Simulation summary

| Crystal | System | Functional | Remark | Result |
|---|---|---|---|---|
| H2O(ads) → OH(ads) + H(ads) on Ru(0001) at a CH3 precoverage of 6.9 nm⁻² | 1.02 nm² surface supercell | r2SCAN+rVV10//rev-vdW-DF2 | not checked against measurements | ΔE of reaction with adsorbates at infinite separation -0.23 eV |
| reaction Al(C2H5)* → Al* + C2H5* on Al/Cu-terminated η2-CuAl(001) (axes b < c < a) | - | RPBE//rev-vdW-DF2 | this method puts whole depositions too far uphill | ΔE of reaction with adsorbates at infinite separation 0.00 eV |
| amorphous sp²-bonded BN | reaction B-N + HBr → B-Br + H-N of one molecule with one B-N bond, lowest found in a search over such bonds | r2SCAN+rVV10 | this method missed its lab check on reaction energies; the glass is a bond-switching model | energy of the product minus that of the free molecule plus the empty glass -2.03 eV |
| reaction cyclo[C(CH3)N(CH3)SiH2N(CH3)]* → SiH2N(C(CH3)(NCH3))(CH3)* on Ni/Si-terminated NiSi(010) (axes b < a < c) | - | RPBE//rev-vdW-DF2 | not checked against measurements | ΔE of reaction with adsorbates at infinite separation -0.06 eV |
| elementary step NH3* + * → NH2* + H* on Rh(100) | - | RPBE//rev-vdW-DF2 | not checked against measurements | ΔE of reaction with adsorbates at infinite separation 0.01 eV |
| the reaction Mo(N(CH3)2)3* → Mo(N(CH3)2)2* + N(CH3)2* on Mo/Si-terminated tetragonal MoSi2(110) | - | optB88-vdW//rev-vdW-DF2 | this method puts whole depositions too far uphill | ΔE of reaction with adsorbates at infinite separation 0.15 eV |
| O-precovered W(110) (0.5 ML, 3-fold hollows, 2×1 overlayer) | reaction AlMe3 → AlMe2* + Me* (dissociative adsorption), surface cell area 1.13 nm² | r2SCAN+rVV10 | not checked against measurements | reaction energy from separated reactants to product -2.40 eV; E_rxn at the most stable site found (product vs. separated reactants) -2.45 eV |
| reaction Al(CH3CH(CH2)CH3)3F* → Al(CH3CH(CH2)CH3)2F* + CH3CH(CH2)CH3* on Al-terminated D023-ZrAl3(110) | - | RPBE//rev-vdW-DF2 | this method puts whole depositions too far uphill | ΔE of reaction with adsorbates at infinite separation -0.21 eV |